First-principles data

Q: What does r2SCAN+rVV10 give for SrMg2N2(10-11) with a Si2N2O(110) overlayer?
A: The W_sep is 2.09 J/m², the shortest interfacial contact distance is 1.75 Å and the potential step due to the interface dipole is 3.43 eV.

Task: estimate the r2SCAN+rVV10 result for GaAs(110) with a LaCrO3(100) overlayer.
Answer: W_sep 1.45 J/m², shortest interfacial contact distance 1.95 Å and potential step due to the interface dipole -1.61 eV

Task: estimate the r2SCAN+rVV10 result for CdZnTe2(100) [zincblende (110)] with a Ti(0001) overlayer (remark: this method failed a lab check: work of separation).
Answer: W_sep 2.23 J/m²

Q: What does r2SCAN+rVV10 give for V(110) on TiC(110) (rock salt structure)?
A: The film–substrate separation is 1.23 Å.

Task: estimate the r2SCAN+rVV10 with HSE06 band edges result for Fm-3m SrF2(110) on Imma Zn2SnO4(001) [spinel (100)].
Answer: VBM of SrF2 relative to Zn2SnO4 -2.64 eV and CBM of SrF2 relative to Zn2SnO4 3.62 eV

Q: What does r2SCAN+rVV10 with HSE06 band edges give for the NaCl(100)/Sm2O2Te(102) interface (remark: 4f levels left out)?
A: The VBM of NaCl relative to Sm2O2Te is -4.17 eV and the CBM of NaCl relative to Sm2O2Te is 0.494 eV.

Q: What does r2SCAN+rVV10 give for KTaO3(110) with an Al(110) overlayer, fit 2?
A: The shortest interfacial contact distance is 1.76 Å and the potential step due to the interface dipole is 0.182 eV.

Q: What does r2SCAN+rVV10 give for Fm-3m KI(110) on P63/mmc SrCuAs(10-10)?
A: The W_sep is 0.385 J/m², the shortest interfacial contact distance is 2.58 Å and the potential step due to the interface dipole is -1.07 eV.

Task: estimate the r2SCAN result for NbW9 in P-1.
Answer: incompressibility 304 GPa

Task: estimate the r2SCAN+rVV10 result for Fm-3m KF(100) on Pm-3m Mg3NF3(100).
Answer: W_sep 0.679 J/m², shortest interfacial contact distance 2.04 Å and potential step due to the interface dipole -2.51 eV

Task: estimate the r2SCAN+rVV10 with HSE06 band edges result for F-43m GaAs(110) on R-3m KSmS2(10-14) (remark: 4f levels left out).
Answer: VBM of GaAs relative to KSmS2 1.50 eV and CBM of GaAs relative to KSmS2 -0.284 eV

Task: estimate the r2SCAN result for SrLa5Ga5SiO18 in P3.
Answer: incompressibility 190 GPa

Task: estimate the r2SCAN+rVV10 result for P21/c HfO2(11-1) on P-4m2 CdZnTe2(100) [zincblende (110)].
Answer: W_sep 0.409 J/m², shortest interfacial contact distance 1.95 Å and potential step due to the interface dipole 0.0436 eV

Q: What does HSE06+SOC give for the Zn0.5625Cd0.4375Se/Zn0.1875Mg0.8125Se interface, strained to InP (001)?
A: The CBM of Zn0.1875Mg0.8125Se relative to Zn0.5625Cd0.4375Se is 0.738 eV, the VBM of Zn0.5625Cd0.4375Se relative to Zn0.1875Mg0.8125Se is 0.706 eV, the theoretical band gap Eg of Zn0.5625Cd0.4375Se is 1.78 eV and the theoretical band gap Eg of Zn0.1875Mg0.8125Se is 3.22 eV.

Q: What does r2SCAN+rVV10 with HSE06 band edges give for Ia-3 In2O3(100) on Fm-3m Rb2PtCl6(100)?
A: The VBM of In2O3 relative to Rb2PtCl6 is -0.102 eV and the CBM of In2O3 relative to Rb2PtCl6 is -0.514 eV.

Q: What does HSE06+SOC give for In0.5Al0.5As/In0.5Ga0.5As on InP(001)?
A: The CBM of In0.5Ga0.5As relative to In0.5Al0.5As is -0.501 eV, the VBM of In0.5Al0.5As relative to In0.5Ga0.5As is -0.276 eV, the theoretical band gap Eg of In0.5Al0.5As is 1.43 eV and the theoretical band gap Eg of In0.5Ga0.5As is 0.652 eV.

Q: What does r2SCAN+rVV10 give for Sb2Te3(0001) with a Bi2Te3(0001) overlayer?
A: The W_sep is 0.322 J/m², the shortest interfacial contact distance is 3.94 Å and the potential step due to the interface dipole is -0.00526 eV.

Q: What does r2SCAN+rVV10 with HSE06 band edges give for the RbCaF3(110)/cubic CdSe(110) interface?
A: The VBM of RbCaF3 relative to CdSe is -3.84 eV and the CBM of RbCaF3 relative to CdSe is 3.49 eV.

Task: estimate the r2SCAN+rVV10 result for ordered Hg0.5Cd0.5S in Pna2_1.
Answer: average volume per atom 25 Å3/atom

Task: estimate the r2SCAN+rVV10 result for Si(111) with a MgBr2(0001) overlayer.
Answer: shortest interfacial contact distance 3.76 Å

Q: What does r2SCAN+rVV10 give for Pd3P2S8(0001) with an InSe(0001) [P6_3/mmc] overlayer?
A: The W_sep is 0.100 J/m², the shortest interfacial contact distance is 3.68 Å and the potential step due to the interface dipole is 0.0701 eV.

Q: What does r2SCAN give for indium antimonate in I4_1md?
A: The theoretical density is 6.78 g/cm³, the formation energy with respect to competing phases is 39 meV/atom and the E_coh is 4.40 eV per atom.
Measurements on InSbO4 (monoclinic) find a density of 6.89 g/cm³.

Task: estimate the r2SCAN+rVV10 result for the PtSeTe/WSe2 vdW heterojunction.
Answer: interlayer binding energy 15.8 meV/Å^2, interfacial distance 3.68 Å and interface dipole barrier -0.0117 eV

Q: What does r2SCAN+rVV10 give for Fm-3m MgO(100) on P42/mnm FeGa3(001), fit 3?
A: The W_sep is 0.758 J/m², the shortest interfacial contact distance is 1.96 Å and the potential step due to the interface dipole is -1.55 eV.

Q: What does r2SCAN+rVV10 give for tetragonal HfO2(001) with an In(001) overlayer?
A: The shortest interfacial contact distance is 2.59 Å and the potential step due to the interface dipole is 0.0461 eV.

Task: estimate the r2SCAN result for Cd2In3Sn3O12 in R3.
Answer: elastic shear modulus 57 GPa and elastic modulus 153 GPa

Q: What does r2SCAN+rVV10 give for Mg3Sb2(0001) with an Os(0001) overlayer (remark: this method failed a lab check: work of separation)?
A: The W_sep is 2.03 J/m².

Q: What does HSE06+SOC give for the In0.1875Ga0.8125P/ZnS0.8125Te0.1875 interface, strained to In0.125Ga0.875P (110) (remark: this method failed a lab check: barrier for electrons)?
A: The CBM of ZnS0.8125Te0.1875 relative to In0.1875Ga0.8125P is -0.0644 eV.

Q: What does HSE06+SOC give for GaAs0.8125P0.1875/AlP on AlP(110)?
A: The CBM of AlP relative to GaAs0.8125P0.1875 is -0.433 eV, the VBM of GaAs0.8125P0.1875 relative to AlP is 1.25 eV, the theoretical band gap Eg of GaAs0.8125P0.1875 is 1.43 eV and the theoretical band gap Eg of AlP is 2.25 eV.

Q: What does r2SCAN+rVV10 with HSE06 band edges give for the YOF(0001)/CaWO4(112) interface?
A: The VBM of YOF relative to CaWO4 is 0.440 eV and the CBM of YOF relative to CaWO4 is 1.52 eV.

Q: What does r2SCAN+rVV10 give for Cmcm YGe3(010) on Fm-3m NaCl(100), fit 2 (remark: this method failed a lab check: work of separation)?
A: The W_sep is 0.302 J/m².

Q: What does r2SCAN+rVV10 give for ZnSb2O6(100) with a Mo(110) overlayer?
A: The shortest interfacial contact distance is 1.98 Å and the potential step due to the interface dipole is -1.34 eV.